non-crystalline InGaZnO4 formed by cooling at 3 kelvin per picosecond, In atom (with a share of the trapped electrons; neighbours O at 2.10, 2.25, 2.42 and 2.45 Å; nearest metal Ga at 2.66 Å; 3.48 Å from the defect) at interstitial H (charge -1; as a hydroxyl; nearest metals Ga at 2.4 Å, Zn at 2.5 Å, Zn at 2.9 Å, Zn at 2.9 Å and Ga at 3.1 Å) by r²SCAN (remark: a learned potential made the glass; metals trap two of the electrons, and in HSE06 such forms are almost never as stable as charge +1) → gain of s electrons in the atom's sphere (relative to the same atom without the defect) 0.17